DFT results

When the band of the Si-H stretch of SiH bonded to Si (one mode per cell) at the reacting site after the step SiH2CH3* → SiH* + CH4(g) (at two bonded surface atoms (Si-SiH2CH3 and Si-H)) on otherwise H-covered Si(110) (1.3 nm² cell) is calculated with GGA-PBEsol (remark: not checked against measurements; the product may have lower forms; rough, from few k-points), the IR intensity per cell summed over both in-plane directions is 250 km/mol.

When the band of the rock of CH2 bonded to C and Si (the lower in wavenumber of 2 such; one mode per cell) at the reacting site after the step O-H* + Si(nPr)(OMe)3 → O-Si(nPr)(OMe)2* + MeOH on OH-terminated α-cristobalite SiO2(101) with 4.9 single Si-OH groups per nm² (1.6 nm² cell) is calculated with GGA-PBEsol (remark: not checked against measurements; the product may have lower forms; rough, from few k-points), the IR intensity per cell summed over both in-plane directions is 2.0 km/mol.

We ran GGA-PBEsol on the band of the bend of CH bonded to two C and Hf (mixed with the C-C stretch of CH bonded to two C and Hf; the highest in wavenumber of 5 such; 2 modes per cell) at the reacting site after the step N-H* + HfCp(NMe2)3 → N-Hf(C5H5)(NMe2)2* + HNMe2 on β-Si3N4(0001) with NH2 and NH coverages of 6.0 and 6.0 nm⁻² (1.5 nm² cell) (remark: not checked against measurements; the product may have lower forms) and found that its IR band intensity per simulation cell (electric field along the surface normal) is 0.4 km/mol.

When the band of the rock of CH3 bonded to Ru and Si (mixed with the rock of CH3 bonded to Si; the 3rd highest in wavenumber of 3 such; 3 modes per cell) at the reacting site before the step Cl* + SiMe3* → SiMe3Cl (earlier: SiMe3Cl dissociates at its bond to Cl) on bare (0001)-oriented Ru (1.0 nm² cell) is calculated with rev-vdW-DF2 (remark: not checked against measurements), the IR band intensity per simulation cell (electric field along the surface normal) is 2.3 km/mol.

When the band of the O-H stretch of OH bonded to two Al (the higher in wavenumber of 2 such; one mode per cell) at the reacting site before the step O-H* + SiH3(NSi2H6) → O-SiH3* + disilazane on hydroxylated α-Al2O3(0001) with a bridging OH density of 15.3 nm⁻² (1.4 nm² cell) is calculated with rev-vdW-DF2 (remark: not checked against measurements), the IR band intensity per simulation cell (electric field along the surface normal) is 10 km/mol.

We ran rev-vdW-DF2 on the band of the skeletal bend at N bonded to two C and Hf (mixed with the skeletal bend at Hf bonded to Ge and three N; the 2nd highest in wavenumber of 3 such; one mode per cell) at the reacting site after the step Ge-H* + Hf(NEtMe)4 → Ge-Hf(NEtMe)3* + HNEtMe on dimerized Ge(100) slab (2×1 reconstruction, one terminal H per dimer atom) (1.3 nm² cell) (remark: not checked against measurements; the product may have lower forms) and found that its IR band intensity per simulation cell (electric field along the surface normal) is 0.7 km/mol.

We ran r2SCAN+rVV10 on the band of the O-H stretch of OH bonded to Hf (one mode per cell) at the reacting site before the step O-H* + HfBr4 → O-HfBr3* + HBr on hydroxylated (-111) surface of monoclinic HfO2 with 2.3 terminal OH/nm² and 2.3 bridging OH/nm² (1.3 nm² cell) (remark: not checked against measurements) and found that its IR band intensity per simulation cell (electric field along the surface normal) is 13 km/mol.

We ran GGA-PBEsol on the band of the wag of NH2 bonded to Al and N (one mode per cell) at the reacting site after the step N2H4(g) → N2H3* + H* (at two bonded surface atoms (bare Al and bare N)) on clean AlN(10-10) (1.2 nm² cell) (remark: not checked against measurements; the product may have lower forms) and found that its IR band intensity per simulation cell (electric field along the surface normal) is 31 km/mol.